First-principles data

Compound; Space group; Theory; Energy relative to the composition-weighted average of TaO2F and NbO2F in their Imma forms [meV per atom]
TaNbO4F2; Imm2; r²SCAN; -1.699